* CaC2 (C2/c), lattice parameters set to SrC2 values: r²SCAN calculated minimum vertical band gap 3.371 eV
* calcite-type GaBO3, -1.6% strain applied along the [0001] axis: PET-MAD-S 1.6 (machine-learned potential) Tr(κL)/3 at 300 K 17.74 W/m·K, κph(300 K) perpendicular to the c axis 16.87 W/m·K, κL along the c axis at 300 K 19.49 W/m·K, isotopically pure lattice thermal conductivity κ_pure at 300 K, averaged over x, y and z 18.10 W/m·K
* FeLiO3 (R-3): HSE lowest zone-centre optic mode frequency (negative when imaginary) 202.7 cm-1
* Ta4Mo3 (P6/mmm): MS1 enthalpy of formation 0.02 eV/atom
* ordered Sr0.75Ca0.25Br2 (I4/mmm), +1.5% strain applied along the [001] axis: r²SCAN elastic strain energy 1.404 meV atom⁻¹, σ (uniaxial, tension positive) 0.903 GPa
* AuLaF6 (Fm-3m): PBEsol+U calculated Eg 0.00 eV
* PbSnGe2Te6 (P312), (0001) plane strained biaxially by +1%, remaining dimensions unchanged: LDA (remark: without LO-TO splitting) highest optical phonon frequency at Γ 268 cm-1
* Mg2EuAs2 (P-3m1), -0.5% biaxial strain in the (0001) plane: CHGNet 0.3.0 (machine-learned potential) cell volume per atom 24.6 Å³ per atom
* WZrHf2N4 (Pmm2): PET-MAD-S 1.6 (machine-learned potential) (remark: without LO-TO splitting) highest optical phonon frequency at Γ 662 cm-1
* Sc3YC2 (R-3m): HSE12s calculated Eg 0.00 eV
* MoW2TaSi8 (Cmmm): optB86b-vdW density of states within about 0.4 eV of the Fermi energy 0.213 states/eV per atom
* AlAgRu4Mo2 (R-3m), -2.4% strain applied along the [0001] axis: PET-OMat-S (machine-learned potential) elastic strain energy 7.637 meV atom⁻¹, σ (uniaxial, tension positive) -7.137 GPa
* NiPtSr (Imma): GGA-PBEsol cell volume per atom 17.8 Å³ per atom
* Ag2PtNiO4 (P2/m), -3% strain applied along the [010] axis: HSE lowest zone-centre optic mode frequency (negative when imaginary) 23.22 cm-1
* In3Al2As3Bi2 (R3m): GGA-PBEsol enthalpy of formation -0.07 eV/atom
* Ru2SiP (P4/mmm): GGA-PBEsol second-order elastic constant C33 442.7 GPa, second-order elastic constant C44 132.4 GPa, Drude ħω_p (rms average over x, y and z) 6.187 eV, Drude plasma frequency for light polarized in the basal plane 6.472 eV, ħω_p,c 5.574 eV, direction-averaged resistivity scaling figure of merit (ρ0λ) 9.247 10⁻¹⁶ Ω m²
* CsHS (P21/m): SOGGA ε∞ (isotropic average) 2.880, direction-averaged n(0) 1.697
* AuSrBaSb (F-43m): PET-OMAD-S (machine-learned potential) longitudinal wave velocity of the polycrystalline aggregate 2.964 km s⁻¹, polycrystalline transverse sound velocity 1.615 km s⁻¹, elastic Debye temperature θD 170.0 K
* Bi2ZnK2Cs2 (R-3m): HSE theoretical density 3.880 g/cm3, nearest-neighbor distance averaged over all atoms 3.247 angstrom, lattice parameter a 6.473 angstrom, c-axis lattice parameter 29.27 angstrom, average distance from the Bi site to its first coordination shell 2.577 angstrom
* In4NP3 (R3m), (0001) in-plane biaxial strain of +2%: GGA-PBEsol elastic strain energy 7.575 meV atom⁻¹, average in-plane stress (tensile positive) 2.630 GPa
* GaAlPt5 (P4/mmm): MS-PBEl density of states within about 0.2 eV of the Fermi energy 0.687 states/eV per atom
* CuAuIn4 (P4/mmm): mBEEF density of states within about 0.2 eV of the Fermi energy 0.324 states/eV per atom
* Cs3Au2I (P4/mmm): vdW-DF3-opt1 hole effective mass (harmonic mean over directions) 0.330 mₑ
* OsNaF6 (R-3m): r²SCAN enthalpy of formation -2.30 eV/atom
* ZnRuTi2 (P4/mmm), +1% strain applied along the [001] axis: MS1 cell volume per atom 14.9 Å³ per atom
* Pb2Sn2SeTe3 (R3m), +0.5% biaxial strain in the (0001) plane: HSE (remark: doubtful: the cells may differ in a second way, such as a distortion that only some of them made, so their differences needn't come from the stated change) calculated minimum vertical band gap 0.594 eV
* WC-type ZrS, (10-10) plane strained biaxially by +2%, remaining dimensions unchanged: PET-OMAD-S (machine-learned potential) (remark: without LO-TO splitting) highest optical phonon frequency at Γ 310 cm-1
* In5P4Sb (I-4): r²SCAN (remark: without LO-TO splitting) highest optical phonon frequency at Γ 332 cm-1
* TaLaSi (P4/nmm): GGA-PBEsol ρλ along the c-axis 35.76 10⁻¹⁶ Ω m², Poisson's ratio (Hill) 0.361
* Ti4N2AsSb (P-6m2): HSE calculated Eg 0.00 eV
* NiPt2CoSi2 (R3m): HSE density of states within about 0.2 eV of the Fermi energy 0.208 states/eV per atom, G_Hill 74.76 GPa, Young's modulus (Voigt–Reuss–Hill average) 200.5 GPa, second-order elastic constant C11 338.6 GPa, second-order elastic constant C12 183.6 GPa, second-order elastic constant C13 176.2 GPa
* CdZnMg4S6 (C2/m), at 15 GPa: r²SCAN (remark: without LO-TO splitting) highest optical phonon frequency at Γ 438 cm-1